First-principles data

CuGaTe2 (copper gallium ditelluride) (space group R3m, #160); PET-MAD-S 1.6 (machine-learned potential); heat of formation -0.30 eV per atom; vs observed: CuGaTe2 (I-42d): formation enthalpy = -168.2 kJ/mol
Y2WO6 (space group Cmce); r2SCAN; computed band gap 0.84 eV